DFT results

crystal	space group	theory	result
triclinic Ga2TaO5	P-1, triclinic	r2SCAN	volumetric mass density 7.08 g/cc; energy relative to competing phases 33 meV per atom; E_coh 5.90 eV atom⁻¹
TiTa2Mn	F-43m	r2SCAN	maximum magnetic moment on an individual atom 3.18 Bohr magnetons; μ_0M 0.00 T; absolute spin polarisation at the Fermi level 0.00 %; energy of the lowest non-ferromagnetic order relative to the ferromagnetic state -145 meV per magnetic atom
orthorhombic AgFe2F8	Pmna, orthorhombic	r2SCAN+U	average volume per atom 12.8 Å^3/atom
orthorhombic Pt2TiGe	Pmm2, orthorhombic	r2SCAN	average volume per atom 16.6 Å^3/atom
triclinic NiSb3O6	P-1, triclinic	r2SCAN+U+rVV10	maximum magnetic moment on an individual atom 1.70 Bohr magnetons; μ_0M 0.00 T; energy of the lowest non-ferromagnetic order relative to the ferromagnetic state -2 meV per magnetic atom
tetragonal CaCoN	P4_2/mmc, tetragonal	r2SCAN	bulk modulus K 109 GPa
Si3BN5	P63/mmc	r2SCAN	volumetric mass density 3.13 g/cc; energy relative to competing phases 263 meV per atom; E_coh 5.95 eV atom⁻¹
monoclinic ScGaO2	P2_1/c, monoclinic	r2SCAN	total magnetic moment per atom 0.00 Bohr magnetons per atom
TlBiHg4S4	F-43m	r2SCAN+rVV10	total magnetic moment per atom 0.00 Bohr magnetons per atom
FeIn2VO6	Pca21	r2SCAN+U	volumetric mass density 6.06 g/cc; energy relative to competing phases 50 meV per atom
triclinic Cr4O7	P-1, triclinic	r2SCAN	volumetric mass density 5.00 g/cc; energy relative to competing phases 10 meV per atom; E_coh 5.36 eV atom⁻¹; DOS(E_F) 0.30 per eV per atom
tetragonal ZnCrTiSe3S	P4_1, tetragonal	r2SCAN+rVV10	formation enthalpy -1.06 eV atom⁻¹
L21 Co2HfAl	-	r2SCAN	average volume per atom 13.7 Å^3/atom
Li4Ga3AlGe4	P-4m2	r2SCAN	average volume per atom 17.6 Å^3/atom
hexagonal TiCrGe	P-62m, hexagonal	r2SCAN	total magnetic moment per atom 0.58 Bohr magnetons per atom
monoclinic Rb4MoS5	P2_1, monoclinic	r2SCAN	total magnetic moment per atom 0.00 Bohr magnetons per atom